compound & space group & functional & result \\
\hline
β-LiErO$_{2}$ & - & r2SCAN meta-GGA & modulus of rigidity (G) 54.5 GPa; elastic modulus (E) 142 GPa; Poisson's coefficient ν 0.30; ρ$_{calc}$ 6.87 g/cc; inverse volume compressibility 106 GPa; elastic anisotropy index Aᵁ 0.86 \\
Fe$_{4}$CoGa$_{2}$ & R-3m & r2SCAN meta-GGA & μ_Co 1.51 μB; μ_Ga -0.09 μB \\
NaNb$_{2}$PS$_{10}$ & C2/c & r²SCAN+rVV10 shifted to the HSE06 gap & refractive index n (λ → ∞) 2.49; high-frequency relative permittivity 6.18; real part of the complex refractive index at 589 nm 2.67; Δn (long-wavelength limit) 0.263; birefringence at a wavelength of 589 nm 0.403; optical absorption edge at 1 μm⁻¹ (direct transitions only) 2.56 eV \\
C$_{8}$H$_{3}$B$_{2}$Br$_{4}$MnO$_{3}$ & P-1 & r²SCAN+rVV10 & formation enthalpy -0.40 eV per atom \\
Y$_{2}$IrAl$_{4}$Ge$_{2}$ & I4/mmm & r2SCAN meta-GGA & elastic constant C$_{11}$ 210 GPa; elastic constant C$_{12}$ 40.0 GPa; elastic constant C$_{13}$ 51.3 GPa; elastic constant C$_{33}$ 207 GPa; elastic constant C$_{44}$ 59.8 GPa; elastic constant C$_{66}$ 57.1 GPa \\
Ca6IrZn & Amm2 & r2SCAN meta-GGA & volume dependence of the magnetic moment, ∂ln m/∂ln V -1.69; inverse volume compressibility 25.6 GPa \\
BaPuO$_{4}$ & Pbcm & r2SCAN meta-GGA & c-axis hole mass m$_{h}$,c 5.7 m_0; hole effective mass along [010] 11 m_0 \\
marcasite RuP$_{2}$ & - & r2SCAN meta-GGA & band gap pressure coefficient -0.3 meV/GPa; calculated ∂E$_{g}$/∂(ln V) 0.07 eV; calculated direct-gap volume deformation potential a$_{V}$ -1.42 eV; inverse volume compressibility 197 GPa \\